DFT results

Within GGA-PBEsol, a single additional Pt atom in cubic CoSi2 in Fm-3m, No. 225 (Co-site kick-out, with the displaced Co kept in the cell) (remark: not checked against measurements; a lower pair with a displaced host atom isn't counted; probably only metastable against splitting into two defects) is found to have a ΔEf relative to the most stable Pt site (Co-rich limit set by E_f = 0 for a native defect) of 0.21 eV, a ΔEf relative to the most stable Pt site (Si-rich limit set by E_f = 0 for a native defect) of 1.06 eV and a relative formation energy of Pt (most stable site = 0) at chemical potentials midway between the two limits of 0.63 eV.